Task: estimate the r2SCAN result for mullite-type Al5O6(BO3).
Answer: enthalpy of formation -3.20 eV atom⁻¹

Q: What does r2SCAN give for Ti3P-type La3Ge?
A: The density of states at the Fermi energy is 0.76 per eV per atom.

Task: estimate the r²SCAN shifted to the HSE06 gap result for BaZnSbH in P3m1.
Answer: calculated absorption onset relative to the band gap 0.34 eV, energy at which direct absorption first reaches 10 per micrometre 2.14 eV, absorption coefficient at 589 nm from direct transitions 5.8 per μm and ideal solar cell efficiency for a 0.5 μm thick absorber with direct absorption only 18.1 %

Task: estimate the r²SCAN+rVV10 result for NiBi2 in Pnma.
Answer: σ_abs/V for a small spherical nanoparticle in water at λ = 400–700 nm 12 μm²/μm³ and σ_abs/V for a small spherical nanoparticle in water at λ = 700–1350 nm 3.8 μm²/μm³

Q: What does r²SCAN+U give for SrLaCrSnO6 in Pc?
A: The energy above the ground-state hull is 30 meV atom⁻¹, the density is 6.51 g/cm³ and the E_form (SOC) is -2.853 eV atom⁻¹.

Task: estimate the r2SCAN result for Ca5AuGa2 in I4/mcm.
Answer: density of states at the Fermi energy 0.68 per eV per atom

Q: What does r2SCAN give for SrAgAu4 in F-43m?
A: The density of states at the Fermi energy is 0.32 per eV per atom.

Task: estimate the r2SCAN result for NdBi2O4Br in P4/mmm.
Answer: abs(CQ) for O 4.62 MHz, O NQR frequency ν_NQR (highest line) 1.25 MHz, Br-site Vzz 1.64 ×10²¹ V/m², electric field gradient asymmetry η at the bromine nucleus 0.00, abs(CQ) for Br 12.2 MHz and Br NQR frequency ν_NQR (highest line) 6.12 MHz

Task: estimate the r2SCAN result for Rh3Zn2Si in Cmmm.
Answer: average net Bader charge per Rh atom -0.64 e, average net Bader charge per Zn atom 0.50 e and average net Bader charge per Si atom 0.92 e

Task: estimate the r²SCAN+U+rVV10 shifted to the HSE06 gap result for NaVCl4 in C2/c.
Answer: calculated absorption onset relative to the band gap 0.27 eV, energy at which direct absorption first reaches 10 per micrometre 4.07 eV, absorption coefficient at 589 nm from direct transitions 0.00 per μm and ideal solar cell efficiency for a 0.5 μm thick absorber with direct absorption only 4.5 %

Q: What does r²SCAN+U give for La2MnFeO6 in C2/m?
A: The stiffness matrix element C46 is -17.4 GPa.

Task: estimate the HSE06 result for VSBr in P21/m.
Answer: calculated band-gap energy 1.23 eV

Task: estimate the r2SCAN result for Ba6RhAg2 in P2_1/c.
Answer: avg. Bader vol. (Ba) 42.9 Å3, avg. Bader vol. (Rh) 39.8 Å3 and avg. Bader vol. (Ag) 52.9 Å3

Task: estimate the r²SCAN+rVV10 result for Cs2AuHgCl in P4/nmm.
Answer: Cs 5p PDOS per atom integrated over occupied states 6.0, Cs 5p-band center vs. VBM (occupied states) -9.69 eV, Au 5d PDOS per atom integrated over occupied states 9.9, Au 5d-band center vs. VBM (occupied states) -3.40 eV, Hg 5d PDOS per atom integrated over occupied states 10 and Hg 5d-band center vs. VBM (occupied states) -7.03 eV

Task: estimate the r2SCAN result for Ba3Pd3Au2 in Cmcm.
Answer: distance between nearest palladium atoms 2.63 angstrom, minimum Pd–Au interatomic distance 2.72 angstrom, minimum Ba–Pd interatomic distance 3.26 angstrom and minimum Ba–Au interatomic distance 3.37 angstrom

Task: estimate the r²SCAN+rVV10 result for V5Te8 in C2/m.
Answer: shear modulus G 34.7 GPa, modulus of elasticity 85.7 GPa, lateral contraction ratio ν 0.24, density 6.57 g/cm³, bulk modulus −V(∂P/∂V) 53.5 GPa and universal elastic anisotropy index 0.40

Task: estimate the r2SCAN result for Mg2ZnGa5 in Pbam.
Answer: reflectance (λ = 450 nm) 86 %, reflectance (λ = 550 nm) 88 %, reflectance (λ = 633 nm) 90 % and reflectance (λ = 650 nm) 90 %

Task: estimate the r²SCAN+rVV10 result for Ba2SnBiSb in Pmmn.
Answer: Ba 5p PDOS per atom integrated over occupied states 6.0, centroid of the occupied Ba 5p PDOS (EF = 0) -13.88 eV, Sn 5s PDOS per atom integrated over occupied states 1.6, centroid of the occupied Sn 5s PDOS (EF = 0) -7.07 eV, Sn 5p PDOS per atom integrated over occupied states 3.3 and centroid of the occupied Sn 5p PDOS (EF = 0) -1.94 eV

Q: What does r2SCAN give for Pd4Cu7Au in P-3m1?
A: The CIE L* is 83, the a* value is 1, the b* is 7 and the C*ab is 7.

Task: estimate the r2SCAN result for La5RuSi2 in Pbam.
Answer: CIE L* 76, a* value 2, b* -1 and C*ab 2

Task: estimate the r2SCAN result for Sc2NbCo9 in R-3m.
Answer: site-resolved magnetic moment (Sc) -0.37 μB and site-resolved magnetic moment (Nb) -0.57 μB

Q: What does r²SCAN+U+rVV10 give for Mn(N2H5)2(SO4)2 in P-1?
A: The enthalpy of formation is -0.96 eV atom⁻¹.

Q: What does r2SCAN give for YPtSn in P-62m?
A: The reflectance (λ = 450 nm) is 44 %, the reflectance (λ = 550 nm) is 49 %, the reflectance (λ = 633 nm) is 53 % and the reflectance (λ = 650 nm) is 55 %.

Q: What does r2SCAN give for Rh2Ir2Cu in P-3m1?
A: The average volume per atom is 13.6 Å3/atom.